DFT results

Task: estimate the DFT-HSE06 result for Nb₄Ti (C2/m) (remark: without LO-TO splitting).
Answer: highest zone-center phonon frequency 192 cm-1

Task: estimate the HSE06+D3(BJ) result for ordered Zr₀.₅Ti₀.₅Te₂ (P2/m) (at 1.5 GPa) (remark: without LO-TO splitting).
Answer: highest zone-center phonon frequency 290 cm-1

Q: What does SevenNet-l3i5 (machine-learned potential) give for Al₄Rh₃Cu (Pmmm)?
A: The lowest optical phonon at the zone centre (negative if imaginary) is 52.37 cm⁻¹.

Task: estimate the OFR2 result for AlCd₂AgTe₄ (I4̄2m) (at 1.5 GPa).
Answer: volume 31.1 Å³/atom

Task: estimate the r2SCAN+D3(BJ) result for GaAlSrB₂O₇ (R3).
Answer: calculated band gap 4.95 eV

Task: estimate the DFT-PBEsol result for ordered GeS₀.₇₅Te₀.₂₅ (R3m) (remark: without LO-TO splitting).
Answer: highest zone-center phonon frequency 310 cm-1

Task: estimate the r2SCAN+rVV10 result for PtMo (P4/mmm).
Answer: density of states within about 0.2 eV of the Fermi level 0.828 states/eV per atom and mean Fermi velocity 4.675 10⁵ m/s

Q: What does DFT-HSE06 give for Ti2N (P-3m1) (on the lattice of Hf2N)?
A: The calculated band gap is 0.00 eV.